First-principles data

Compound & Space group & Case & Method & Calculated band-gap energy [eV] \\
\hline
Al3Pd2Sc3Si & #189 & - & HSE06 hybrid DFT & 0.0 \\
O6SbTeTl & #149 & - & HSE06 hybrid DFT & 3.3 \\
GeIn4Sb2Se & #121 & at the lattice parameters of In4GeSb2Te & PBEsol+D3(BJ) & 0.0 \\
TlAlPAs & Cm & on the lattice of InAlPAs & MVS & 1.6 \\